compound; space group; functional; formation energy [eV per atom]
CuCoOSe; R3m; GGA-PBEsol; -0.4